DFT results

Formula & Space group & Theory & Bulk modulus B [GPa] \\
\hline
HfZrGe$_2$O$_8$ & P$\bar{4}$m2 & PBEsol & 184 \\
zirconium tantalum carbide Zr$_3$TaC$_4$ & Pm$\bar{3}$m & r2SCAN & 257 \\